According to PBEsol on r2SCAN geometries, vacancy-assisted Mo migration in hexagonal TaN [P-62m, hexagonal] (replacing tantalum, with a tantalum-site vacancy as its partner) (remark: not checked against measurements; may not be converged with the cell's size) has an impurity–vacancy binding energy (positive if attractive) of 0.37 eV. At the RPBE on r2SCAN geometries level, vacancy-assisted Rh migration in cubic TaC [Fm-3m, cubic] (replacing carbon, with a carbon-site vacancy as its partner) (remark: not checked against measurements) shows an impurity–vacancy binding energy (positive if attractive) of 0.14 eV. At the RPBE on r2SCAN geometries level, vacancy-assisted Li migration in orthorhombic TiSi2 [Cmcm, orthorhombic] (replacing silicon, paired with a silicon vacancy, with a < c < b) (remark: not checked against measurements) shows an impurity–vacancy binding energy (positive if attractive) of -0.21 eV. At the r²SCAN level, V migration by the vacancy mechanism in Ti3SiC2 [P63/mmc] (on Si's site, paired with a vacancy of Si) (remark: not checked against measurements) shows an impurity–vacancy binding energy (positive if attractive) of -0.03 eV. At the optB86b-vdW on r2SCAN geometries level, vacancy-assisted Nb migration in hexagonal HfB2 [P6/mmm, hexagonal] (replacing hafnium, with a hafnium-site vacancy as its partner) (remark: not checked against measurements; may not be converged with the cell's size) shows an impurity–vacancy binding energy (positive if attractive) of 0.31 eV. According to PBEsol on r2SCAN geometries, vacancy-assisted W migration in cubic RuSi [Pm-3m, cubic] (replacing silicon, with a silicon-site vacancy as its partner) (remark: not checked against measurements; may not be converged with the cell's size) has an impurity–vacancy binding energy (positive if attractive) of 0.50 eV. At the PBEsol on r2SCAN geometries level, vacancy-assisted Cu migration in orthorhombic IrSi [Pnma, orthorhombic] (Ir sublattice, paired with V_Ir, lattice parameters b < a < c) (remark: not checked against measurements) shows an impurity–vacancy binding energy (positive if attractive) of 0.06 eV. At the optB86b-vdW on r2SCAN geometries level, Ca migration by the vacancy mechanism in RhAl [Pm-3m] (on Al's site, paired with a vacancy of Al) (remark: not checked against measurements) shows an impurity–vacancy binding energy (positive if attractive) of -0.05 eV.